Within r²SCAN-D4/SMD//B3LYP-D4, the formation of SiH₃(OH) and GeF₃(OH) from H₂O and GeF₃(OSiH₃) in aqueous solution (1 M in pure H2O, no dissociation, no explicit solvent waters) (remark: checked against only a few measurements) is found to have a Gibbs free energy change for the reaction at 25 °C of -9.6 kJ/mol.
Within r²SCAN-D4/SMD//B3LYP-D4, Si(OH)₂(CH₃)(NHSiH₃)(aq) + H₃PO₄(aq) → Si(OH)₂(CH₃)(OP(O)(OH)₂)(aq) + SiH₃(NH₂)(aq) (1 M in pure H2O, no dissociation, no explicit solvent waters) (remark: checked against only a few measurements) is found to have a Gibbs free energy change for the reaction at 25 °C of -38.9 kJ/mol.
the formation of HBr and SiH₂F(SiH₃) from HF and SiH₂Br(SiH₃) in aqueous solution (1 M in pure H2O, no dissociation, no explicit solvent waters) was studied in ωB97M-V/C-PCM//B3LYP-D4 (remark: checked against only a few measurements), where its Gibbs free energy change for the reaction at 25 °C equals -24.1 kJ/mol.
the formation of H₂O and SiH₂(OH)(SiH₃) from H₂O₂ and Si₂H₆ in aqueous solution (1 M in pure H2O, no dissociation, no explicit solvent waters) was studied in LC-ωPBE-D3(BJ)/SMD//B3LYP-D4 (remark: checked against only a few measurements), where its Gibbs free energy change for the reaction at 25 °C equals -406.6 kJ/mol.
the aqueous reaction H2O + InCl2(PH2)(H2O) → PH3 + InCl2(OH)(H2O) (undissociated molecules at 1 mol/L in pure water, no explicit solvent) was studied in r²SCAN-D4/SMD//B3LYP-D4 (remark: checked against only a few measurements), where its Gibbs free energy change for the reaction at 25 °C equals 32.6 kJ/mol.
Within ωB97M-V/C-PCM//B3LYP-D4, the aqueous reaction HCl + Ga(OH)2(NH2)(H2O) → NH3 + GaCl(OH)2(H2O) (undissociated molecules at 1 mol/L in pure water, no explicit solvent) (remark: checked against only a few measurements) is found to have a Gibbs free energy change for the reaction at 25 °C of -23.7 kJ/mol.
the formation of GeH₂F(OH) and SnH₄ from HF and GeH₂(OH)(SnH₃) in aqueous solution (1 M in pure H2O, no dissociation, no explicit solvent waters) was studied in r²SCAN-D4/SMD//B3LYP-D4 (remark: checked against only a few measurements; the continuum hydrates HF too weakly), where its Gibbs free energy change for the reaction at 25 °C equals -38.5 kJ/mol.
the formation of CH₃COOH and SiH(SiH₃)₂(OSiH₃) from CH₃C(O)OOH and SiH(SiH₃)₃ in aqueous solution (1 M in pure H2O, no dissociation, no explicit solvent waters) was studied in LC-ωPBE-D3(BJ)/SMD//B3LYP-D4 (remark: checked against only a few measurements), where its Gibbs free energy change for the reaction at 25 °C equals -471.6 kJ/mol.
the aqueous reaction Si(NH2)3(N(SiH3)2) + H2SO4 → Si(NH2)3(OS(O)2(OH)) + SiH3(NHSiH3) (1 M in pure H2O, no dissociation, no explicit solvent waters) was studied in ωB97M-V/C-PCM//B3LYP-D4 (remark: checked against only a few measurements), where its Gibbs free energy change for the reaction at 25 °C equals -108.7 kJ/mol.
Within PBE0-D3(BJ)/SMD//B3LYP-D4, H₃PO₄(aq) + Si(OH)₂(SiH₃)₂(aq) → Si(OH)₂(SiH₃)(OP(O)(OH)₂)(aq) + SiH₄(aq) (1 M in pure H2O, no dissociation, no explicit solvent waters) (remark: checked against only a few measurements) is found to have a Gibbs free energy change for the reaction at 25 °C of -104.0 kJ/mol.
the aqueous reaction H2O + [Si(OH)(BH3)(SiH3)2]⁻ → [Si(OH)2(BH3)(SiH3)]⁻ + SiH4 (1 M in pure H2O, no dissociation, no explicit solvent waters) was studied in r²SCAN-D4/SMD//B3LYP-D4 (remark: checked against only a few measurements), where its Gibbs free energy change for the reaction at 25 °C equals -93.3 kJ/mol.
the aqueous reaction H2O2 + SiH(SiH3)3 → H2O + SiH(SiH3)2(OSiH3) (undissociated molecules at 1 mol/L in pure water, no explicit solvent) was studied in LC-ωPBE-D3(BJ)/SMD//B3LYP-D4 (remark: checked against only a few measurements), where its Gibbs free energy change for the reaction at 25 °C equals -467.2 kJ/mol.